crystal  method  field gradient Vzz (Cu) [×10²¹ V/m²]  field gradient Vzz (S) [×10²¹ V/m²]  field gradient's asymmetry (S)  quadrupole coupling size (S) [MHz]  highest NQR line (S) [MHz]
thiospinel CuIr2S4  r²SCAN  0.00  -2.20  0.00  3.70  1.85